defect complex of an oxygen vacancy and an added nitrogen atom near the a-HfO2/a-Al2O3 heterointerface, 0.1 angstroms inside the Al2O3 (amorphous) from interface 1 by r2SCAN (remark: one site in one model; one charge is only metastable; the glass itself may hold the carrier; the defect moves or rebonds away from this site; a nearby site is lower; a lower state of another sort isn't counted; includes a wider rearrangement of the stack; an unsure charge correction; its depth differs with its charge; the same calculation in HSE06 missed its lab check) => (+5/+4) charge transition level above the a-HfO2 VBM -0.18 eV
near-interfacial V_O defect containing 2 added H atoms, a-HfO2 on a-SiO2, 0.8 angstroms inside the SiO2 (amorphous) from interface 1 by r2SCAN (remark: one site in one model; the same calculation in HSE06 missed its lab check) => (+2/0) charge transition level above the a-HfO2 VBM 2.22 eV